(CH3)2NNH2* → N(CH3)2* + NH2* on CH2CHCHCH2-precovered Mo(110) (1.8 CH2CHCHCH2/nm²) (1.12 nm² cell) was studied in r2SCAN+rVV10//rev-vdW-DF2 (remark: the same calculation in rev-vdW-DF2 missed its lab check on clean surfaces' barriers; the layer has a lower arrangement that the search missed; any barrier to entering the layer is left out), where its TS energy vs. gas-phase reactant equals -1.25 eV.
the reaction Al(C2H5)3* → Al(C2H5)2* + C2H5* on Al/Sc-terminated Al3Sc(111) precovered with 2.5 (MeCp) per nm² (2.03 nm² cell) was studied in optB88-vdW//rev-vdW-DF2 (remark: the same calculation in rev-vdW-DF2 missed its lab check on clean surfaces' barriers; the layer rearranges into a higher form than its reference, and a lower one may exist; may include a further rebuilding of the surface; any barrier to entering the layer is left out), where its TS energy vs. gas-phase reactant equals 0.12 eV.
Within RPBE//rev-vdW-DF2, the reaction AlH3(N(CH3)3)* → AlH3* + N(CH3)3* on Al-terminated RuAl(100) precovered with 22.3 Ru per nm² (1.07 nm² cell) (remark: the layer has a lower arrangement that the search missed; the program warned about an electronic state; the layer is metastable) is found to have a TS energy vs. gas-phase reactant of -2.69 eV and a change in transition-state energy from the clean surface, with both energies relative to the gas of -2.02 eV.
Within optB88-vdW//rev-vdW-DF2, the reaction Cu(P(CH3)3)(Cp)* → Cu(Cp)* + P(CH3)3* on Al-terminated θ-CuAl2(001) precovered with 2.7 CH3CH(CH2)CH3 per nm² (1.83 nm² cell) (remark: the same calculation in rev-vdW-DF2 missed its lab check on clean surfaces' barriers; the surface itself rearranges; the layer rearranges into a higher form than its reference, and a lower one may exist; the search may have missed a lower arrangement of the layer) is found to have a TS energy vs. gas-phase reactant of -1.72 eV and a change in transition-state energy from the clean surface, with both energies relative to the gas of -0.14 eV.
the reaction NbH3Cp2* → NbH2Cp2* + H* on Si-terminated NbSi2(10-12) precovered with 4.9 I per nm² (2.05 nm² cell) was studied in rev-vdW-DF2 (remark: this method missed its lab check on clean surfaces' barriers; the surface itself rearranges; any barrier to entering the layer is left out), where its TS energy vs. gas-phase reactant equals -0.35 eV.
Within optB88-vdW//rev-vdW-DF2, the reaction Rh(EtCp)(cod)* → Rh(cyclo[C(CHCH3)CHCHCHCH])(cod)* + H* on Rh(211) precovered with 11.2 H per nm² (1.78 nm² cell, cod: 1,5-cyclooctadiene) (remark: the same calculation in rev-vdW-DF2 missed its lab check on clean surfaces' barriers) is found to have a TS energy vs. gas-phase reactant of -1.53 eV and a change in transition-state energy from the clean surface, with both energies relative to the gas of 1.05 eV.
Within r2SCAN+rVV10//rev-vdW-DF2, the reaction Ti(N(CH3)2)2Cl2* → Ti(N(CH3)2)2Cl* + Cl* on Al-terminated Al3Ti(110) precovered with 8.6 C per nm² (1.4 nm² cell) (remark: the same calculation in rev-vdW-DF2 missed its lab check on clean surfaces' barriers; the layer has a lower arrangement that the search missed; the barrier may be too high, as the path starts above the reactants' lowest state; the surface itself rearranges; counts from the reactant's rearranged layer; may include a further rebuilding of the surface; the barrier may be too low, as DFT didn't follow the whole path) is found to have a TS energy vs. gas-phase reactant of -3.59 eV and a change in transition-state energy from the clean surface, with both energies relative to the gas of -1.79 eV.
Within rev-vdW-DF2, the reaction Rh(CH2CHCH2)(CO)2* → Rh(CH2CHCH)(CO)2* + H* on Si-terminated MnP-type RhSi(011) (axes b < a < c) precovered with 20.2 Rh per nm² (1.58 nm² cell) (remark: this method missed its lab check on clean surfaces' barriers; the barrier may be too high, as the path starts above the reactants' lowest state) is found to have a TS energy vs. gas-phase reactant of -3.68 eV.
Within rev-vdW-DF2, the step N2H4* → NH2NH* + H* on TMM-precovered Ru(0001) (2.9 TMM/nm²) (1.02 nm² cell, tmm: trimethylenemethane) (remark: this method missed its lab check on clean surfaces' barriers; any barrier to entering the layer is left out) is found to have a TS energy vs. gas-phase reactant of 0.07 eV.
Within r2SCAN+rVV10//rev-vdW-DF2, the reaction SiH3N(CH3)2* → N(CH3)2* + SiH3* on Si-terminated tetragonal MoSi2(112) precovered with 1.8 C6H6 per nm² (1.65 nm² cell) (remark: the same calculation in rev-vdW-DF2 missed its lab check on clean surfaces' barriers; the barrier may be too high, as the path starts above the reactants' lowest state; the surface itself rearranges; any barrier to entering the layer is left out) is found to have a TS energy vs. gas-phase reactant of 0.28 eV.
the reaction Co(iPr-amd)2* → Co(iPr-amd)* + iPr-amd* on Si-terminated CoSi2(111) precovered with 6.1 H per nm² (1.49 nm² cell, iPr-amd: N,N'-diisopropylacetamidinate) was studied in RPBE//rev-vdW-DF2 (remark: the barrier may be far too high, as the path may not begin at the reactant's lowest pose; a lower path may have been missed; any barrier to entering the layer is left out; may be bound too weakly, as this method favours another spin), where its TS energy vs. gas-phase reactant equals 2.53 eV.
Within optB88-vdW//rev-vdW-DF2, the reaction Co(Me-amd)2* → Co(CH3NC(CH3)NCH2)(Me-amd)* + H* on Co/Si-terminated CoSi(100) precovered with 2.6 Me-amd per nm² (1.56 nm² cell, Me-amd: N,N'-dimethylacetamidinate) (remark: the same calculation in rev-vdW-DF2 missed its lab check on clean surfaces' barriers; the surface itself rearranges; the layer rearranges into a higher form than its reference, and a lower one may exist; any barrier to entering the layer is left out) is found to have a TS energy vs. gas-phase reactant of -0.66 eV.